First-principles data

According to r²SCAN+U, Fe2 O5 Sr3 [Immm, orthorhombic] has a D_calc of 5.18 g/cm3 and an energy relative to the most stable decomposition products of 15 meV per atom.

According to r²SCAN, Sc5SiSe5 [Cm] has a D_calc of 4.42 g/cm3, a cohesive energy of 5.12 eV per atom and a N(EF) of 0.256 per eV per atom.

At the r²SCAN level, Li2Cr2O7 [C2/c] shows a D_calc of 2.68 g/cm3, an energy relative to the most stable decomposition products of -7 meV per atom and a cohesive energy of 4.71 eV per atom.

At the r²SCAN level, O12 Ti4 Y3 [Im-3m, cubic] shows a D_calc of 4.78 g/cm3, an energy relative to the most stable decomposition products of 199 meV per atom, a cohesive energy of 6.83 eV per atom and a N(EF) of 0.22 per eV per atom.